The (100) surface of W3Mo2Si10 (space group C2/m) (8.3 Å film) was studied in LDA (VWN), where its density of states within about 0.2 eV of the Fermi energy equals 0.461 states/eV per atom.

A neutral In vacancy (site 2 of 2) in bixbyite In2O3 (space group Ia-3) (40-atom cell) was studied in r2SCAN, where its net spin magnetisation per cell equals 3 μ_B and its max. atomic spin moment m$_s$ equals 0.309 μ_B.

sphalerite-type cadmium selenide(110) surface (11.0 Å thick film) was studied in HSE06@PBE, where its electron affinity equals 4.33 eV. As measured, CdSe (hexagonal, P63mc) has an electron affinity of 4.95 eV.

Within r2SCAN, the (010) surface of TaNb2N3 (space group Amm2) (4.4 Å film) is found to have an E$_{vac}$ − E$_F$ of 4.01 eV.